DFT results

| Crystal | Symmetry | Theory | Result |
|---|---|---|---|
| Zn$_5$Cu$_2$Ni | I4/mmm | r2SCAN | interband part of Im ε(ω) at a photon energy of 0.5 eV 63; interband part of Im ε(ω) at a photon energy of 0.75 eV 18; interband part of Im ε(ω) at a photon energy of 1 eV 8.8; interband part of Im ε(ω) at a photon energy of 1.25 eV 7.1; interband part of Im ε(ω) at a photon energy of 1.5 eV 7.2; interband part of Im ε(ω) at a photon energy of 2 eV 15 |
| Pt$_4$Ni$_3$Hf | I4/mmm | r2SCAN | interband part of Im ε(ω) at a photon energy of 0.5 eV 88; interband part of Im ε(ω) at a photon energy of 0.75 eV 76; interband part of Im ε(ω) at a photon energy of 1 eV 66; interband part of Im ε(ω) at a photon energy of 1.25 eV 41; interband part of Im ε(ω) at a photon energy of 1.5 eV 30; interband part of Im ε(ω) at a photon energy of 2 eV 21 |
| Mg3Ru5P4 | Pm | r2SCAN | interband part of Im ε(ω) at a photon energy of 0.5 eV 38; interband part of Im ε(ω) at a photon energy of 0.75 eV 34; interband part of Im ε(ω) at a photon energy of 1 eV 32; interband part of Im ε(ω) at a photon energy of 1.25 eV 27; interband part of Im ε(ω) at a photon energy of 1.5 eV 22; interband part of Im ε(ω) at a photon energy of 2 eV 20 |
| NbRh | Pmma | r2SCAN | interband part of Im ε(ω) at a photon energy of 3 eV 22; interband part of Im ε(ω) at a photon energy of 5 eV 13 |
| ZnCo$_2$Cr | P4/mmm | r2SCAN | interband part of Im ε(ω) at a photon energy of 3 eV 19; interband part of Im ε(ω) at a photon energy of 5 eV 7.9 |
| Mg3ZrRh4 | P4/mmm | r2SCAN | interband part of Im ε(ω) at a photon energy of 3 eV 11; interband part of Im ε(ω) at a photon energy of 5 eV 8.9 |
| Sc$_3$As$_2$ | Pnma | r2SCAN | interband part of Im ε(ω) at a photon energy of 0.5 eV 56; interband part of Im ε(ω) at a photon energy of 0.75 eV 30; interband part of Im ε(ω) at a photon energy of 1 eV 19; interband part of Im ε(ω) at a photon energy of 1.25 eV 14; interband part of Im ε(ω) at a photon energy of 1.5 eV 11; interband part of Im ε(ω) at a photon energy of 2 eV 6.2 |
| PdFrTe | C2/m | r²SCAN+rVV10 | interband part of Im ε(ω) at a photon energy of 0.5 eV 0.50; interband part of Im ε(ω) at a photon energy of 0.75 eV 2.5; interband part of Im ε(ω) at a photon energy of 1 eV 2.8; interband part of Im ε(ω) at a photon energy of 1.25 eV 1.6; interband part of Im ε(ω) at a photon energy of 1.5 eV 1.0; interband part of Im ε(ω) at a photon energy of 2 eV 2.1 |
| GaVNb$_6$ | Pm$\bar{3}$ | r2SCAN | interband part of Im ε(ω) at a photon energy of 0.5 eV 142; interband part of Im ε(ω) at a photon energy of 0.75 eV 95; interband part of Im ε(ω) at a photon energy of 1 eV 66; interband part of Im ε(ω) at a photon energy of 1.25 eV 51; interband part of Im ε(ω) at a photon energy of 1.5 eV 44; interband part of Im ε(ω) at a photon energy of 2 eV 27 |
| AlGa$_6$Mg | P4/mmm | r2SCAN | interband part of Im ε(ω) at a photon energy of 0.5 eV 85; interband part of Im ε(ω) at a photon energy of 0.75 eV 67; interband part of Im ε(ω) at a photon energy of 1 eV 41; interband part of Im ε(ω) at a photon energy of 1.25 eV 33; interband part of Im ε(ω) at a photon energy of 1.5 eV 45; interband part of Im ε(ω) at a photon energy of 2 eV 47 |
| PtRuNi$_6$ | P4/mmm | r2SCAN | interband part of Im ε(ω) at a photon energy of 3 eV 13; interband part of Im ε(ω) at a photon energy of 5 eV 5.2 |
| Au$_2$Ba$_3$ | R$\bar{3}$c | r2SCAN | interband part of Im ε(ω) at a photon energy of 0.5 eV 35; interband part of Im ε(ω) at a photon energy of 0.75 eV 27; interband part of Im ε(ω) at a photon energy of 1 eV 29; interband part of Im ε(ω) at a photon energy of 1.25 eV 24; interband part of Im ε(ω) at a photon energy of 1.5 eV 18; interband part of Im ε(ω) at a photon energy of 2 eV 6.3 |